Calculated properties

Task: estimate the HSE06 on r2SCAN geometries result for an O atom (bonded to 1 In and 2 Ga at 1.82 to 2.26 Å) (the higher in coupling of 2 such) in amorphous In-Ga-Zn oxide (In:Ga:Zn = 2:3:1) (defect-free, quenched sample 3) (remark: such values missed their lab check; a learned potential made the glass).
Answer: ¹⁷O quadrupolar coupling constant C_Q 5.19 MHz